First-principles data

r2SCAN-L run on TaMnPd6 (P4/mmm), at 5 GPa finished: DOS within ~0.2 eV of EF = 0.270 states/eV per atom, electron spin polarization in an energy window around EF = 28.40 %, largest single-site spin moment (m_max) = 4.066 μ_B
SCAN+rVV10 run on BaCa2Zn2Ga2 (R-3m) finished: DOS within ~0.2 eV of EF = 0.436 states/eV per atom